Calculated properties

Y6CrGe in C2/m was studied in r2SCAN, where its atomic volume equals 28.8 Å³/atom.

Na4MoSe5 in I4 was studied in r2SCAN, where its atomic volume equals 24.6 Å³/atom.

YPt5Al2 in I4/mmm was studied in r2SCAN, where its atomic volume equals 15.8 Å³/atom.

Ni3MoO6 in P-1 was studied in r2SCAN+U, where its atomic volume equals 10.2 Å³/atom.

Within r2SCAN, MnGaSi in Pnma is found to have an atomic volume of 12.1 Å³/atom.

BeV2O6 in P3212 was studied in HSE06, where its atomic volume equals 15.4 Å³/atom.

CaAl2HfO6 in Pmc21 was studied in r2SCAN, where its atomic volume equals 9.8 Å³/atom.

Sr2CrRuO6 in Cmc21 was studied in r2SCAN, where its atomic volume equals 12.3 Å³/atom.

Within r2SCAN, Sc2Fe3Sn in P-3m1 is found to have an atomic volume of 16.7 Å³/atom.

Ti2TaS5 in Cmcm was studied in r2SCAN+rVV10, where its atomic volume equals 18.0 Å³/atom.

Within r2SCAN+rVV10, Y2MoO5(O2) in P-1 is found to have an atomic volume of 11.9 Å³/atom.

Cu2Ni2Fe5O12 in C2/m was studied in r2SCAN, where its atomic volume equals 10.4 Å³/atom.

Fe2SeS2 in Pmmn was studied in r2SCAN+rVV10, where its atomic volume equals 21.8 Å³/atom.

Within r2SCAN, MgCdSi in P63mc is found to have an atomic volume of 20.7 Å³/atom.

Within r2SCAN+U, nickel tellurite in Pnma is found to have an atomic volume of 11.7 Å³/atom.

CaFeIn in P2/m was studied in r2SCAN, where its atomic volume equals 22.9 Å³/atom.

BiVTcO6 in P1 was studied in HSE06, where its atomic volume equals 14.8 Å³/atom.

Within r2SCAN, W2Be2C3 in P63/mmc is found to have an atomic volume of 8.7 Å³/atom.

Within r2SCAN, Ca2PdZrO6 in R3 is found to have an atomic volume of 13.1 Å³/atom.

CaFe2O4-type strontium scandate was studied in r2SCAN, where its atomic volume equals 12.5 Å³/atom.

Ni4Sb3Te2 in R-3m was studied in r2SCAN, where its atomic volume equals 20.0 Å³/atom.

CoC in F-43m was studied in r2SCAN+rVV10, where its atomic volume equals 9.4 Å³/atom.

Sr2Tc3O8 in Cmmm was studied in HSE06, where its atomic volume equals 12.0 Å³/atom.

Li5Nb6O18 in P1 was studied in r2SCAN, where its atomic volume equals 11.0 Å³/atom.